Simulation summary

| crystal | space group | system | theory | remark | result | expt. |
|---|---|---|---|---|---|---|
| BaPdIn intermetallic | C2/m, No. 12 | - | HISS | - | computed band gap 0.00 eV | - |
| Fe3PtNi2 intermetallic | Cmmm, No. 65 | - | LDA | - | density of states within about 0.2 eV of the Fermi energy 0.656 states/eV per atom; DOS spin polarization near EF -35.61 %; largest on-site spin moment 2.694 μ_B | - |
| barium aluminum gallium oxide (BaAlGaO4) | P63, No. 173 | - | M08-SO | - | computed band gap 7.25 eV | - |
| CsFe2PSb | Cmcm, No. 63 | - | PBEsol+SOC | - | density of states within about 0.4 eV of the Fermi energy 0.857 states/eV per atom; largest on-site spin moment 0.729 μ_B; largest absolute orbital contribution to an atom's magnetic moment 0.024 μ_B | - |
| Sc3Si5 | P31m | neutral Si vacancy (6-fold site), 24-atom cell | HSE06 | - | density of states within about 0.4 eV of the Fermi energy 0.265 states/eV per atom | - |
| NaRaIrH6 | F-43m | neutral Ir-on-Na antisite, 36-atom cell | HSE06 | - | computed HOMO-LUMO gap 2.077 eV; cell spin magnetic moment 2 μ_B; largest on-site spin moment 1.782 μ_B | - |
| Na2ThF6 | P-31m | (11-20) surface, 8.4 Å film | HSE06 | - | conduction band minimum below the vacuum level 1.30 eV | - |
| ordered Ga0.4Al0.6P0.2As0.8(11-20) | R3m, No. 160 | 6.0 Å thick | r2SCAN | - | ionization energy 5.57 eV | - |
| ytterbium palladium silicide (YbPd2Si) | Pnma, No. 62 | - | PET-OMat-S (machine-learned potential) | - | ΔEf -1.00 eV per atom | - |
| MgCo2Sn intermetallic | P4/mmm, No. 123 | - | r2SCAN | - | density of states within about 0.4 eV of the Fermi energy 0.548 states/eV per atom | - |
| Ti12InSn3 intermetallic | Pmmm, No. 47 | neutral Sn-site vacancy (site 1 of 2), 32-atom supercell, elemental reference states | OFR2 | doubtful: it includes the strain energy of another functional's geometry | energy of formation 4.44 eV | - |
| Al8AsSb7 | P3m1 | Sn substituting for Sb (site 2 of 7), 1 in 21 | PET-OMAD-S (machine-learned potential) | - | substitutional energy 1.05 eV | - |
| TaVCo intermetallic | Ima2, No. 46 | - | HSEsol | - | computed band gap 0.00 eV | - |
| palladium nickel antimonide (Pd2NiSb6) | P-31m, No. 162 | (11-20) surface, 13.2 Å thick | PBEsol | - | computed band gap 0.00 eV | - |
| 8H-ZnS | P63mc | I substituting for S (site 4 of 4), 12.5% I | r2SCANh | - | computed maximum gap around the Fermi energy 1.389 eV; computed HOMO-LUMO gap 0.000 eV | undoped ZnS (8H, P63mc): band gap = 3.83 eV |
| Co3MnPt3Re2V3 | P-1, No. 2 | - | r2SCAN | doubtful | VRH Poisson's ratio 0.253; speed of sound (longitudinal, polycrystalline) 5.184 km/s; transverse acoustic velocity vT in polycrystalline form 2.980 km/s; Debye temperature derived from elastic moduli 415.1 K | - |